Calculated properties

DFT-PBEsol gives Ti6Nb3FeIr2 (Cmmm) a D(E) averaged from about 0.4 eV below to about 0.4 eV above EF of 0.909 states/eV per atom, a spin polarization P close to the Fermi level of 1.99 % and a largest atomic spin magnetic moment of 0.256 μB.
HSE06+D3(BJ) gives TaNb2MoS8 (Pmm2) (+0.5% uniaxial strain along [100]) a D(E) averaged from about 0.4 eV below to about 0.4 eV above EF of 0.373 states/eV per atom.
rev-vdW-DF2 gives GeSi4C7 (Amm2, #38) a D(E) averaged from about 0.4 eV below to about 0.4 eV above EF of 0.240 states/eV per atom.
DFT-PBEsol gives Au2InSeS2 (Cc, #9) a D(E) averaged from about 0.4 eV below to about 0.4 eV above EF of 0.196 states/eV per atom.
vdW-DF2 predicts that TaMoCN (P3m1, #156) (P3m1 ordering, 19% unlike pairs) has a D(E) averaged from about 0.4 eV below to about 0.4 eV above EF of 0.428 states/eV per atom.
r2SCAN+rVV10 gives Mo3VS8 (Cmcm, #63) a D(E) averaged from about 0.4 eV below to about 0.4 eV above EF of 0.322 states/eV per atom and a total energy with respect to the Pmm2-ordered phase of 2.201 meV/atom.
DFT-HSE06 predicts that Pb7SiC4 (P3m1, #156) (under 8 GPa) has a D(E) averaged from about 0.4 eV below to about 0.4 eV above EF of 0.262 states/eV per atom.
r2SCAN-L gives NbRu4Al3 (I4_1/amd, #141) a D(E) averaged from about 0.4 eV below to about 0.4 eV above EF of 0.561 states/eV per atom.
DFT-PBEsol gives InGa6Sb5As2 (R3m) (+3% biaxial strain in the (0001) plane) a D(E) averaged from about 0.4 eV below to about 0.4 eV above EF of 0.078 states/eV per atom, a strain-induced change in total energy of 16.89 meV/atom and a direction-averaged in-plane stress σip (positive for tension) of 3.165 GPa.
DFT-HSE06 gives ordered Mg6ZnIn1.5Ga0.5 (P-6, #174) (+1% equibiaxial strain in (10-10)) a D(E) averaged from about 0.4 eV below to about 0.4 eV above EF of 0.345 states/eV per atom, a strain-induced change in total energy of 1.312 meV/atom and a direction-averaged in-plane stress σip (positive for tension) of 0.848 GPa.
v2-sregTM gives Ti3CrN2 (Imma, #74) a D(E) averaged from about 0.4 eV below to about 0.4 eV above EF of 0.657 states/eV per atom, a spin polarization P close to the Fermi level of 17.69 % and a largest atomic spin magnetic moment of 1.419 μB.
DFT-r2SCAN predicts that Mo3RuIrPt (Amm2, #38) (under 12 GPa) has a D(E) averaged from about 0.4 eV below to about 0.4 eV above EF of 0.723 states/eV per atom.